## CrIn4 [Im-3m], u: 6.2, j: 0.76, double counting: fixed, bands: pbesol, kelvin: 600
PBEsol+DMFT at 600 K with U = 6.2 eV, J = 0.76 eV and a fixed double counting, paramagnetic results
band gap of the paramagnetic state from DMFT: 0.0 eV
maximum persistent local moment μ_loc (one Cartesian component, paramagnetic DMFT): 2.54 μ_B
largest equal-time local moment ⟨m_z²⟩^(1/2) from dynamical mean-field theory (DMFT): 3.135 μ_B

## ScAu2 [I4/mmm]
r²SCAN results
calculated density: 13.27 g/cm^3
formation energy ΔE_cp relative to the most competing phases: -94 meV/atom
cohesion energy: 4.50 eV atom⁻¹
N(E_F): 0.34 per eV per atom

## Ti5Co [Cmcm], (023) slab, spin polarization neglected
r²SCAN results
γ_surf: 2.05 J/m²

## (SOF3)(AsF6) [Pnma]
r²SCAN+rVV10 results
magnetic moment: 0.00 μ_B/atom

## Pd3B [Pnma]
r²SCAN+DMFT at 600 K with a fixed double counting, paramagnetic results
band gap of the paramagnetic state from DMFT: 0.0 eV
m*/m_band (DMFT): 1.03
measured: band gap = 0 eV (metallic, no gap)

## AgZn2InTe4 [I-4]
G0W0 with spin-orbit coupling results
calculated energy gap: 1.24 eV

## Nd3Ni2Al5 [Immm]
r²SCAN results
atomic volume: 21.5 Å3/atom

## RbGe [P-43n]
HSE results
calculated energy gap: 1.59 eV